The (10-10) surface of Ba2Pt4InSn (space group P-3m1) (12.0 Å film) was studied in HSE06, where its computed band-gap energy equals 0.0 eV. Within HSE06, the (100) face of orthorhombic Mg2CdS2Se (space group Cmc2_1, #36) (slab thickness = 12.3 Å) is found to have a computed band-gap energy of 3.6 eV. Within HSE06, a (100) film of FePd2Cu (about 8 Å thick ({110} on the underlying tetragonal axes), with Ag for the outermost Cu) is found to have a computed band-gap energy of 0.0 eV. trigonal La3In2Ge (space group P-3m1, #164) was studied in HSE06, where its computed band-gap energy equals 0.0 eV. The (001) surface of NbRu6Al5 (space group Immm) (12.7 Å film) was studied in r2SCAN+SOC, where its computed band-gap energy equals 0.0 eV. The (001) face of orthorhombic Mg2YPd (space group Cmcm, #63) (slab thickness = 4.1 Å) was studied in HSE06, where its computed band-gap energy equals 0.0 eV. Within HSE06, the (010) surface of Al2Si2O7 (space group P21/c) (14.0 Å film) is found to have a computed band-gap energy of 6.1 eV. The (010) face of monoclinic W2Ga2Al7 (space group C2/m, #12) (slab thickness = 4.1 Å) was studied in HISS+SOC, where its computed band-gap energy equals 0.0 eV. SrLaPd2As2 (space group Imm2) was studied in vdW-DF, where its computed band-gap energy equals 0.0 eV. Within PBEsol, monoclinic Sc4As2PSe (space group P2/m, #10) is found to have a computed band-gap energy of 0.0 eV. rhombohedral Ti2Ru3Sb2 (space group R3m, #160) was studied in HSEsol, where its computed band-gap energy equals 1.1 eV. Within HSE06+D3(BJ), a 2D form of orthorhombic WReSe4 (space group Pmmn, #59) (2-layer) is found to have a computed band-gap energy of 0.0 eV. The (100) face of orthorhombic CaAu2Al (space group Pnma, #62) (slab thickness = 3.7 Å) was studied in vdW-DF2, where its computed band-gap energy equals 0.0 eV. Within HSE06, the (11-20) face of trigonal Ta3MoGa2C2 (space group P3m1, #156) (slab thickness = 6.2 Å) is found to have a computed band-gap energy of 0.0 eV. The (10-10) face of rhombohedral Mg3ZrCu4 (space group R-3m, #166) (slab thickness = 6.4 Å) was studied in HISS, where its computed band-gap energy equals 0.0 eV. orthorhombic BaMgSi (space group Pnma, #62) was studied in HSE06, where its computed band-gap energy equals 0.4 eV. rhombohedral CaMgP2Se6 (space group R3, #146) was studied in HSE06+D3, where its computed band-gap energy equals 3.2 eV. Within HISS, the (10-10) surface of CoAl5 (space group P-3m1) (12.1 Å film) is found to have a computed band-gap energy of 0.0 eV. Within HSE06, the (001) face of monoclinic NiAuSn4 (space group P2_1/c, #14) (slab thickness = 9.9 Å) is found to have a computed band-gap energy of 0.0 eV. Within PBEsol, the (11-20) face of trigonal Mg7In2 (space group P-31m, #162) (slab thickness = 8.3 Å) is found to have a computed band-gap energy of 0.0 eV. LaNi3Zn2 (space group Cmcm) was studied in WC, where its computed band-gap energy equals 0.0 eV. The (010) face of orthorhombic HfSiC2 (space group Pmc2_1, #26) (slab thickness = 6.2 Å) was studied in GW (G0W0@r2SCAN), where its computed band-gap energy equals 1.6 eV. Within PBEsol, monoclinic TiNb3Al8 (space group Cm, #8) is found to have a computed band-gap energy of 0.0 eV. Within GW (G0W0@r2SCAN), monoclinic Y3ScAl2N6 (space group C2/m, #12) is found to have a computed band-gap energy of 1.4 eV. monoclinic BaPtAuBiSb (space group P2_1/m, #11) was studied in v2-sregTM, where its computed band-gap energy equals 0.0 eV. Within r2SCAN, the (001) surface of Sn2HgBi2 (space group P-1) (23.0 Å film) is found to have a computed band-gap energy of 0.0 eV. orthorhombic Ba2SrS3 (space group Immm, #71) was studied in HSEsol+SOC, where its computed band-gap energy equals 3.0 eV. A thin film exposing the (110) face of Ti4AlSb (roughly 10 angstroms thick, using the ordered phase's crystallographic axes) was studied in HSE06, where its computed band-gap energy equals 0.0 eV. Within r2SCAN, the (110) face of orthorhombic MnFe2Ni3 (space group Amm2, #38) (slab thickness = 7.4 Å) is found to have a computed band-gap energy of 0.0 eV. Within AK13, Rb2In2Se3S (space group Pm) is found to have a computed band-gap energy of 2.4 eV. Within HSE12s, the (001) face of tetragonal CsO4Br (space group I4_1/amd, #141) (slab thickness = 18.5 Å) is found to have a computed band-gap energy of 6.3 eV. Within r2SCAN+D4+SOC, orthorhombic H2HgNCl (space group Pmma, #51) is found to have a computed band-gap energy of 3.0 eV.